Computed values

a Si vacancy with added 2 H near the interface of pseudomorphic Si0.75Ge0.25 on Si(001), 3.4 Å into the Si0.75Ge0.25 from interface 1
functional: DFT-r2SCAN
remark: one site in one model; a nearby site is lower; a lower state of another sort isn't counted; not checked against measurements
binding energy (positive if bound) relative to 2 separate atoms of interstitial H 8.3 Å into the Si0.75Ge0.25 (Fermi level at the VBM of Si0.75Ge0.25): 3.94 eV